Computed values

## amorphous HfSiO4, one H2O molecule, at one cell's lowest site, centred 2.52 Å from the nearest atom of the undisturbed glass, closest contact H to O 2.16 Å
rev-vdW-DF2 on r2SCAN+rVV10 geometries results
remark: not checked against measurements; a learned potential made the glass; for the intact gas, which may also react with the glass
ΔE_sol (free gas → dissolved state, negative if exothermic): -1.26 eV

## polar orthorhombic (Pca21) Hf0.5Zr0.5O2 with uncompensated vacancies on 3.12% of the O sites, (001) film at +2% biaxial strain, one quasi-random Hf16Zr16O62 cell
PBEsol results
remark: not checked against measurements
tr(ε^S)/3 (static, relative): 26.5
static dielectric constant normal to the film at fixed strain: 26.2
mean optical dielectric constant: 5.83
static relative permittivity ε_r along the long axis a at constant strain: 23.3
static dielectric tensor component ε_22 at constant strain: 29.9
ε_33^S (static, polar axis c): 26.2